{"compound": "single-silanol-terminated (101) surface of α-cristobalite SiO2 with a hydroxyl density of 4.9 nm⁻²", "system": "etch step (*O)2SiF2 + CH3F(g) → (*O)SiF3 + *OCH3 (CH3F breaking the Si-O back bond; once the site has reacted with 1 HF), 1.63 nm² cell", "method": "RPBE//r2SCAN+rVV10", "remark": "r2SCAN+rVV10 missed its lab check on barriers", "activation energy from the adsorbed state [eV]": 2.82, "transition state energy E_TS referenced to the free reactants [eV]": 2.77, "reverse barrier height [eV]": 2.37}